First-principles data

We ran PET-OMAD-S (machine-learned potential) on Ge₃Si₂ [R3m, No. 160] ((0001)-plane biaxial strain: -1.6%) and found that its E_strain is 5.814 meV per atom and its mean in-plane stress σ∥ (positive = tensile) is -2.772 GPa.
We ran PBEsol on Al₂GaO₆Sc [R3, No. 146] ((0001)-plane biaxial strain: +1%) and found that its E_strain is 2.637 meV per atom and its mean in-plane stress σ∥ (positive = tensile) is 4.756 GPa.
We ran PET-OMAD-S (machine-learned potential) on CrMoO₆ [Amm2, No. 38] (under biaxial strain of +3.6% in the (001) plane, other dimensions fixed) and found that its E_strain is 23.98 meV per atom and its mean in-plane stress σ∥ (positive = tensile) is 7.204 GPa.
We ran PBEsol on cubic AlF₃ (under biaxial strain of -3% in the (001) plane, other dimensions fixed) and found that its E_strain is 27.72 meV per atom and its mean in-plane stress σ∥ (positive = tensile) is -12.58 GPa.
We ran PET-MAD-S 1.6 (machine-learned potential) on Ta2O5 [Pmmn] (+2% biaxial strain in the (100) plane, other dimensions held) and found that its E_strain is 14.52 meV per atom and its mean in-plane stress σ∥ (positive = tensile) is 7.875 GPa.
When LiLaW2O8 [I-4] (-1% biaxial strain in the (001) plane) is calculated with PET-OMAD-S (machine-learned potential), the E_strain is 0.890 meV per atom and the mean in-plane stress σ∥ (positive = tensile) is -1.141 GPa.
When Al₂NiRu [P4/mmm, No. 123] (shear strain of +4.5% between the [100] and [001] directions) is calculated with MACE-MPA-0 (machine-learned potential), the E_strain is 8.219 meV per atom and the shear stress is 4.531 GPa.
We ran SevenNet-0 (machine-learned potential) on GaInN₂ [P4̄m2, No. 115] ((001)-plane biaxial strain: -2%) and found that its E_strain is 6.171 meV per atom and its mean in-plane stress σ∥ (positive = tensile) is -3.595 GPa.